Computed values

formula, symmetry, functional, magnetic moment per atom [μB/atom]
Ta2CoB2, P4/mbm, r²SCAN, 0.0
Cs2AgU3Se8, Cm, r²SCAN+rVV10, 0.1
La2GdSbO7, Imma, r²SCAN, 0.0
CsMnBr3, P63/mmc, r²SCAN+U+rVV10, 0.0
HfTi4In, Cmmm, r²SCAN, 0.0
BaCuOsO5, C2/c, r²SCAN, 0.0
Li2Mn3SbO8, C2/m, r²SCAN+U, 0.3
YScAl, P-62m, r²SCAN, 0.5
C14H12Co3N2O12, P-1, r²SCAN+rVV10, 0.1
Mn2Rh9Cu, P4/mmm, r²SCAN, 0.0
Na2AmS3, C2/m, r²SCAN, 0.8
Ni2Fe3Cr(PO4)6, R3, r²SCAN+U, 0.2
La2Co3CuGe4, P-4m2, r²SCAN, 0.0
Ba4Bi3NiO12, Im-3m, r²SCAN+U, 0.0
AlTi2V2S8, Imm2, r²SCAN, 0.0
KNiTc2O8, C2/m, r²SCAN+U, 0.1